Calculated properties

Crystal & System & Theory & Remark & Shortest interfacial C–Ru bond, adsorbate C to surface Ru [Å] & d(C–H) in the adsorbate [Å] & C-C bond length of the adsorbed species [Å] & d(C–O) in the adsorbate [Å] \\
\hline
CHCO on the (0001) surface of ruthenium precovered with 11.8 oxygen atoms per nm² & supercell area of 1.02 nm² & rev-vdW-DF2 & an adsorbed state may be short-lived & 2.12 & 1.10 & 1.35 & 1.15 \\